Computed values

Formula	Method	r(Ta–N) for the bond formed in the first product [Å]	Mayer bond order of the first product's new tantalum–nitrogen bond	Ta Hirshfeld charge (first product) [e]	new H–Cl bond length in the second product [Å]	MBO of the newly formed H–Cl bond in product 2
reaction of Ta(CH3)3(NH2)Cl with NH3 to form Ta(CH3)3(NH2)2 and HCl in the gas phase	ωB97X-D3(BJ)	2.01	1.18	0.72	1.28	0.99